Calculated properties

We ran r²SCAN+rVV10 on MgGeBi2 (space group P3m1) and found that its magnetic moment per atom is 0.00 μ_B/atom.

When monoclinic BaS6Sb2Sn (space group Cc, no. 9) is calculated with r2SCAN, the magnetic moment per atom is 0.00 μ_B/atom.

We ran r2SCAN on ScFe4Al8 (space group I4/mmm) and found that its magnetic moment per atom is 0.51 μ_B/atom.

When monoclinic KYP2O7 (potassium yttrium diphosphate) (space group P2_1/c, no. 14) is calculated with r²SCAN+rVV10, the magnetic moment per atom is 0.00 μ_B/atom.

When tetragonal Mn4Ni (space group I4/m, no. 87) is calculated with r2SCAN, the magnetic moment per atom is 0.00 μ_B/atom.

When orthorhombic BN2Ti (space group Amm2, no. 38) is calculated with r2SCAN, the magnetic moment per atom is 0.00 μ_B/atom.

When rhombohedral NiSb4Sr3Zn2 (space group R-3m, no. 166) is calculated with r2SCAN (remark: the magnetic order is undecided), the magnetic moment per atom is 0.12 μ_B/atom.

We ran r²SCAN+rVV10 on LiHg2InS4 (space group I-42m) and found that its magnetic moment per atom is 0.00 μ_B/atom.